DFT results

- Hf(HF)NF3 adsorbed on the Hf/N termination of HfN(100): rev-vdW-DF2 Hf-N bond length within the adsorbate 1.88 Å